BiK4Rb2Sb (P-6m2), Sr-on-Rb substitution (next to 3 Bi and 6 K), x_Sr = 12.5%
functional: r2SCAN meta-GGA
remark: doubtful: the moment doesn't fit the electron count, so bands are partly filled on this k-mesh
net spin moment of the cell: 0.750 μB
largest spin moment on one atom: 0.047 μB

CaZrF6 (Cmme), Na substituting for Ca, 1 in 4
functional: r2SCAN meta-GGA
net spin moment of the cell: 1 μB
largest spin moment on one atom: 0.154 μB

BrCs3H2 (P-3m1), neutral vacancy on the Cs sublattice (next to 6 H), supercell of 24 atoms
functional: r2SCAN meta-GGA
net spin moment of the cell: 1 μB
largest spin moment on one atom: 0.064 μB

AgS2Y (P2/m), Hg-on-Ag substitution, 1/8 substitution
functional: r2SCAN meta-GGA
remark: doubtful
net spin moment of the cell: 0.923 μB